compound	case	method	remark	result
Si(100)-p(2×2) (clean, buckled dimers)	C atom (bonded to 2 C and O) of intact adsorbed hexafluoroacetylacetone (enol), surface coverage 0.85 nm⁻²	PBEsol ΔSCF on r2SCAN+rVV10 geometries	not checked against measurements; less sure, as electrons probably drifted into a level that the hole pulls down	C 1s binding energy shift relative to C bonded to O and 2 C in gas-phase Hhfac (heavy-atom neighbors at 1.23, 1.43 and 1.54 Å) -2.74 eV
hydroxylated monoclinic HfO2(-111) surface (2.3 terminal OH/nm², 2.3 bridging OH/nm²)	C atom (bonded to 3 H and N; one of 6 alike) of intact adsorbed ZrCp(NMe2)3, surface coverage 0.76 nm⁻²	r2SCAN ΔSCF on r2SCAN+rVV10 geometries	not checked against measurements	C 1s core-level shift relative to C bonded to 3 H and N in gas-phase ZrCp(NMe2)3 -0.09 eV; initial-state part of the C 1s shift (relative to C bonded to 3 H and N in gaseous ZrCp(NMe2)3) 0.76 eV; final-state (screening) part of the C 1s shift (relative to C bonded to 3 H and N in gaseous ZrCp(NMe2)3) -0.85 eV
non-crystalline Al2O3 carrying 7.2 OH per nm² of surface	C atom (bonded to H and 2 C; one of 3 alike) of intact adsorbed pyridine, surface coverage 0.90 nm⁻²	PBEsol ΔSCF on r2SCAN+rVV10 geometries	not checked against measurements; one small patch, and a learned potential made the glass; the surface is metastable, as it has a lower form	core-level C 1s binding-energy shift (relative to C bonded to H and 2 C in gaseous pyridine, 1.39 and 1.39 Å from its heavy neighbours) 0.23 eV
bare W(110) slab	C atom (in C8H8O2Ru; bonded to 2 H and 2 C; one of 2 alike) of reacted tricarbonyl(1,3-cyclohexadiene)ruthenium (split into C8H8O2Ru (on W) and CO (on W)), surface coverage 0.88 nm⁻²	RPBE ΔSCF on r2SCAN+rVV10 geometries	not checked against measurements; other products may be lower; a charge-transfer final state, so the main line may lie higher	core-level C 1s binding-energy shift (relative to C bonded to 2 H and 2 C in gaseous Ru(chd)(CO)3, after adding the adsorbate-free surface's work function) -1.27 eV
bare Mo(110) slab	C atom (bonded to 3 C and Ru; one of 2 alike) of intact adsorbed tricarbonyl(2,3-dimethylbutadiene)ruthenium, surface coverage 0.89 nm⁻²	RPBE ΔSCF on r2SCAN+rVV10 geometries	not checked against measurements; at best metastable, as a reacted form is lower; a charge-transfer final state, so the main line may lie higher	core-level C 1s binding-energy shift (relative to C bonded to 3 C and Ru in gaseous Ru(dmbd)(CO)3, after adding the adsorbate-free surface's work function) -1.53 eV
bare Cu(111) slab	C atom (bonded to H and 2 O) of intact adsorbed HCOOH, surface coverage 1.14 nm⁻²	PBEsol ΔSCF on r2SCAN+rVV10 geometries	not checked against measurements	C 1s XPS chemical shift with respect to C bound to H and 2 O in gas-phase HCOOH, aligned to the vacuum level by adding the adsorbate-free surface's work function -3.14 eV
α-cristobalite SiO2(101) with OSiMe3 and OH coverages of 2.4 and 2.4 nm⁻²	C atom (in C2H4O; bonded to 3 H and C) of reacted MeCHO (turned into C3H7O (with CH3 from the slab, on Si)), surface coverage 0.61 nm⁻²	HSE06 ΔSCF on r2SCAN+rVV10 geometries	not checked against measurements; one of several forms of this termination; other products may be lower	core-level C 1s binding-energy shift (relative to C bonded to 3 H and C in gaseous MeCHO) -1.55 eV
bare NiSi(010), in the setting Pnma, whose b is the shortest axis	C atom (in C8H13Pt; bonded to 3 C and Pt) of reacted Pt(MeCp)Me3 (split into C8H13Pt (on Si) and CH3 (on Si)), coverage 0.89 per nm²	PBEsol ΔSCF on r2SCAN+rVV10 geometries	not checked against measurements; the thin slab distorts; the surface is metastable, as it has a lower form; other products may be lower; a charge-transfer final state, so the main line may lie higher	core-level C 1s binding-energy shift (relative to C bonded to 3 C and Pt in gaseous Pt(MeCp)Me3, after adding the adsorbate-free surface's work function) -0.76 eV